HISS run on Sc2ZrTiIn2 in P-3m1 finished: near-Fermi-level density of states (DOS, window half-width ≈ 0.4 eV) = 0.337 states/eV per atom, spin polarisation of the electronic states near the Fermi level = 5.08 %, highest spin moment of any atom = 2.006 μ_B